Computed values

Ca3Lu4O9 (space group No. 146) / DFT-r2SCAN / formation energy from the elements: -3.5 eV/atom
Zr2Co2Au (space group No. 127), (101) facet, film thickness 10.3 Å / DFT (LDA) / electronic DOS in a window of about ±0.2 eV centered on the Fermi energy: 0.827 states/eV per atom
YBiO4 (space group No. 13), (001) facet, film thickness 10.9 Å / mTASK / ionisation energy: 7.4 eV
MgCd2ZnTe3S (space group No. 8) / DFT-HSE06 / average volume per atom: 30 Å³/atom
La3In2 (space group No. 71) / PBEsol+SOC / electronic DOS in a window of about ±0.4 eV centered on the Fermi energy: 0.979 states/eV per atom
AgInSiSe4 (space group No. 82), hafnium dopant on an indium site, 1 of 5 replaced / DFT-HSE06 / calculated largest energy gap near the Fermi level: 1.728 eV / calculated energy gap between occupied and unoccupied states: 0.597 eV / total spin moment per cell: 1 μB / largest atomic spin magnetic moment: 0.544 μB
Ba6Ni5O15 (space group No. 155), arsenic dopant on a nickel site (site 2 of 3), 1 of 5 replaced / DFT-PBEsol (remark: doubtful) / calculated largest energy gap near the Fermi level: 0.371 eV
AuAg3 (space group No. 139) / MN12-L (remark: doubtful) / electronic DOS in a window of about ±0.4 eV centered on the Fermi energy: 0.261 states/eV per atom
Cd2As2O7 (space group No. 2) / DFT-r2SCAN / density: 5.295 g/cm^3 / ⟨dNN⟩: 1.790 angstrom / lattice parameter along the a axis: 4.893 angstrom / unit-cell parameter b: 5.734 angstrom / length of lattice vector c: 11.45 angstrom / average distance between Cd and its 5 nearest neighbours: 2.288 angstrom
SrZnBiH (space group No. 156), (11-20) facet, film thickness 11.2 Å / r2SCAN+D4 / ionisation energy: 4.4 eV
UPS (space group P4/nmm), (100) surface, 11.1 Å film / DFT-PBEsol / work function Φ: 3.7 eV
TiAl2 (space group No. 59), (010) facet, film thickness 3.7 Å / PET-MAD-S 1.6 (machine-learned potential) / surface energy per unit area: 1.6 J m-2
NiAu2Ga2 (space group No. 156) / BEEF-vdW / electronic DOS in a window of about ±0.4 eV centered on the Fermi energy: 0.408 states/eV per atom
Ni2CoRu3Si4 (space group No. 10) / DFT-r2SCAN / density: 7.569 g/cm^3 / ⟨dNN⟩: 2.404 angstrom / lattice parameter along the a axis: 5.030 angstrom / unit-cell parameter b: 3.800 angstrom / length of lattice vector c: 6.793 angstrom / β (conventional cell): 91.01 deg
CeRuAsO (space group P4/nmm), (100) surface, 12.2 Å film / DFT-PBEsol / ⟨dNN⟩: 2.325 angstrom / z_max − z_min of the slab's atomic positions: 10.35 angstrom / shortest interatomic distance: 2.207 angstrom
Zr4Ag (space group No. 139), neutral zirconium antisite on the silver site, Zr-rich limit, 25-atom supercell / DFT-HSE06 (remark: doubtful: it includes the strain energy of another functional's geometry) / ΔEf: 1.6 eV